Calculated properties

crystal	symmetry	functional	result
trigonal WNiP₈	P-31c, No. 163	r2SCAN	CIELAB lightness L* 76; CIELAB a* 0.00; CIE b* 3; chroma in the CIE L*a*b* colour space 3
orthorhombic Sc₂PdCuAl₄	Amm2, No. 38	r2SCAN	Cu quadrupolar coupling constant CQ (absolute value) 14.9 MHz; highest zero-field quadrupole resonance frequency of the Cu nuclei 7.55 MHz
tetragonal La₂FePt₃Si₄	P-4m2, No. 115	r2SCAN	dNN(Pt–Si) 2.44 Å; dNN(Fe–Si) 2.47 Å; dNN(La–Si) 3.26 Å
Ba2ScP2	Ibam	r²SCAN+rVV10	Sc quadrupolar coupling constant CQ (absolute value) 18.3 MHz; highest zero-field quadrupole resonance frequency of the Sc nuclei 3.87 MHz; Vzz at the P nucleus 2.35 ×10²¹ V/m²; EFG asymmetry parameter η at the P site 0.68
V2CTe2	R-3m	r²SCAN+rVV10	n(Te 5p) per atom summed over filled states 4.2; normalized first moment of the occupied Te 5p projected density of states about EF -3.54 eV
orthorhombic HfCu₆Al	Pmm2, No. 25	r2SCAN	heat of formation -0.1 eV/atom
orthorhombic Fe₂PtAu	Pmmm, No. 47	r2SCAN	local magnetic moment on Fe 3.21 μB; local magnetic moment on Pt 0.40 μB; local magnetic moment on Au 0.09 μB
CoNi9Rh2	P4/mmm	r2SCAN	average Bader charge of Co 0.23 e; average Bader charge of Ni 0.05 e; average Bader charge of Rh -0.33 e